Calculated properties

r2SCAN on HSE06 geometries run on monoclinic HfO2 (P2_1/c, No. 14), point defect Sc_{Hf}, charge +1, spin 1, about C1 symmetry, nucleus: Hf with 7 O at 2.04 to 2.24 Å, 2.16 Å from the atom with the most spin (remark: a lower, rearranged state exists; the isotropic part lacks core polarization) finished: isotropic component of the ¹⁷⁷Hf hyperfine tensor = -8.82 MHz, axial part (A∥ − A_iso)/2 of the ¹⁷⁷Hf hyperfine tensor = -0.32 MHz